Simulation summary

Formula, Symmetry, Case, Theory, Remark, ΔE_sub [eV]
Ti2CAs, R-3m, "V substituting for Ti, 1 in 14", DFT-PBEsol, -, 0.7
barium nickel trioxide, P6_3mc, "point defect Mg_{Ni}, 1 out of 6", DFT-HSE06, doubtful: it includes the strain energy of another functional's geometry, 0.8